PBEsol+D3 predicts that a (11-20) slab of trigonal Cu2BaSe2 (P-3m1) (8.3 Å film) has an electron affinity of 2.75 eV.
HISS predicts that the (010) surface of Sr3SiCl2 (Immm) (13.2 Å film) has an electron affinity of 1.25 eV.
LDA predicts that a (010) slab of monoclinic Al2InP2As (Cm) (10.0 Å film) has an electron affinity of 4.60 eV.
r2SCAN+rVV10 gives the (100) surface of LaAuO3 (P21/m) (15.3 Å film) an electron affinity of 2.38 eV.
When La2O3 (P-3m1) is measured, the electron affinity is 1.9 eV. r2SCAN+D4 gives a (0001) slab of rhombohedral La2O3 (R-3c) (7.7 Å film) an electron affinity of 0.62 eV.
r²SCAN predicts that a (010) slab of monoclinic Co3RbO6 (C2/m) (4.2 Å film) has an electron affinity of 5.28 eV.
r²SCAN gives a (001) slab of monoclinic AuKS3 (C2/c) (10.3 Å film) an electron affinity of 3.02 eV.
rev-vdW-DF2 gives a two-dimensional crystal of monoclinic HfS2Cl2 (C2/m) (2 layers) an electron affinity of 4.50 eV.
HSE06 predicts that the (100) surface of AlBP2 (Pmn21) (8.6 Å film) has an electron affinity of 3.66 eV.
PBEsol predicts that a (11-20) slab of trigonal CuMgAs (P3m1) (8.2 Å film) has an electron affinity of 3.87 eV.
HSE06 predicts that a two-dimensional crystal of monoclinic HfSnSe3 (P2_1/m) (2 layers) has an electron affinity of 4.65 eV.
PBEsol predicts that the (11-20) surface of CaGeSeO6 (P312) (7.3 Å film) has an electron affinity of 5.15 eV.